WV2C2 (R-3m, rhombohedral) was studied in r2SCAN+SOC, where its ΔEf equals -0.32 eV/atom. Mg3N2 (P63/mmc) was studied in MACE-MPA-0 (machine-learned potential), where its ΔEf equals -0.73 eV/atom. In the lab, Mg3N2 (cubic, Ia-3) shows a formation enthalpy of -461 kJ/mol, or -0.956 eV/atom. Within HSE06 hybrid DFT, Cd4SbAsCl2 (I-4) is found to have a ΔEf of -0.51 eV/atom. Cu2MoBr6 (R-3, rhombohedral) was studied in DFT-LDA (remark: doubtful: it includes the strain energy of another functional's geometry), where its ΔEf equals -0.61 eV/atom. Within DFT (PBEsol), Ga2Ge2O7 (C2/m, monoclinic) is found to have a ΔEf of -1.75 eV/atom. Within r2SCAN+rVV10, Pb3SnSeS3 (Cm) is found to have a ΔEf of -0.65 eV/atom. Within DFT-LDA, Na2MnSnI6 (R3, rhombohedral) is found to have a ΔEf of -0.97 eV/atom. Within optPBE-vdW, LaGeAl (P6_3/mmc, hexagonal) is found to have a ΔEf of -0.71 eV/atom. Within MACE-MPA-0 (machine-learned potential), BaZn (P4/mmm, tetragonal) is found to have a ΔEf of -0.17 eV/atom. Ca2CdI5Br (Cm, monoclinic) was studied in r2SCAN+D3(BJ), where its ΔEf equals -1.78 eV/atom. Mn4Fe3Ni (Fmm2, orthorhombic) was studied in DFT (PBEsol), where its ΔEf equals -0.03 eV/atom. Within HSE06 hybrid DFT, BeAg2SnSe4 (I-42m) (remark: doubtful: it includes the strain energy of another functional's geometry) is found to have a ΔEf of -0.45 eV/atom. Ca2AuP (R3m) was studied in DFT (PBEsol), where its ΔEf equals -0.83 eV/atom. SrSc2HfO6 (R3) was studied in MACE-MPA-0 (machine-learned potential), where its ΔEf equals -3.56 eV/atom. CaC2N2Se2 (C2/c, monoclinic) was studied in r2SCAN meta-GGA, where its ΔEf equals -0.40 eV/atom. Co4NiPtGa6 (I4/mmm, tetragonal) was studied in DFT (PBEsol), where its ΔEf equals -0.37 eV/atom. TaNiCu (P-6m2) was studied in HSE06 hybrid DFT, where its ΔEf equals -0.02 eV/atom. TaCu3 (P63/mmc) was studied in DFT (PBEsol), where its ΔEf equals 0.16 eV/atom. Within BEEF-vdW, Mg4NiCu (I422) is found to have a ΔEf of -0.14 eV/atom. Within DFT (PBEsol), LiTiIrSn (F-43m, cubic) is found to have a ΔEf of -0.71 eV/atom. Within r2SCAN meta-GGA, Zn3Al (Cmmm) is found to have a ΔEf of 0.03 eV/atom. Cu5Ge (Cmmm) was studied in DFT (PBEsol), where its ΔEf equals -0.02 eV/atom. Within LAK, ordered Mo0.5W0.5GeSi (Cmmm, orthorhombic) is found to have a ΔEf of -0.07 eV/atom. Within DFT-LDA, ZrTaB4 (Immm, orthorhombic) is found to have a ΔEf of -0.92 eV/atom. Within WC, TaNb2W3C3 (P3m1, trigonal) (remark: doubtful: it includes the strain energy of another functional's geometry) is found to have a ΔEf of -0.35 eV/atom. Within WC, Hf4AuGeN2 (P-6m2, hexagonal) (remark: doubtful: it includes the strain energy of another functional's geometry) is found to have a ΔEf of -1.21 eV/atom. Within PET-MAD-S 1.6+D3(BJ) (machine-learned potential), Ag2CdGeSe2S2 (C2, monoclinic) is found to have a ΔEf of -0.42 eV/atom. MgZrNi2 (P4/mmm) was studied in GAM, where its ΔEf equals -0.22 eV/atom. HfWSn (I4/mmm, tetragonal) was studied in r2SCAN+SOC, where its ΔEf equals -0.07 eV/atom. Within SOGGA11, CsNa2SbSe3S (Cm, monoclinic) (remark: doubtful: it includes the strain energy of another functional's geometry) is found to have a ΔEf of -0.59 eV/atom. ZrRuIrSi2 (I-4m2) was studied in r2SCAN-L, where its ΔEf equals -0.82 eV/atom. Within PET-MAD-S 1.6 (machine-learned potential), Pd4CuIn3 (P4/mmm) is found to have a ΔEf of -0.47 eV/atom.